Simulation summary

V_O with 2 added F near the a-SiO2/a-InGaZnO4 interface, 0.3 Å deep in a-SiO2, measured from interface 1 by DFT (r2SCAN) (remark: one site in one model; shallow levels aren't counted) => stable charge state at the a-InGaZnO4 VBM 1 e, equilibrium charge state at EF = EC in a-InGaZnO4 0.00 e